Simulation summary

With transition-state theory on r2SCAN+rVV10, we obtain for the reaction O-TaCl4* + AlHMe2 → O-TaHCl3* + AlMe2Cl (ligand swap with a co-reactant; following O-H* + TaCl5 → O-TaCl4* + HCl; the grafted Ta is bonded to one O and one OH of the surface) on hydroxylated α-cristobalite SiO2(101) with 4.9 single silanols per nm² (1.63 nm² cell) (remark: not checked against measurements; the products lie above the transition state; the saddle may be that of another motion) a log10 of the surface reaction rate constant in s⁻¹, starting from the adsorbed state, at 100 °C of 4.9, a log10 of the surface reaction rate constant in s⁻¹, starting from the adsorbed state, at 200 °C of 6.6, a log10 of the surface reaction rate constant in s⁻¹, starting from the adsorbed state, at 300 °C of 7.7 and a log10 of the surface reaction rate constant in s⁻¹, starting from the adsorbed state, at 400 °C of 8.4.